* Zr3InN [No. 63]: r2SCAN rigidity modulus 79 GPa, elastic modulus (E) 197 GPa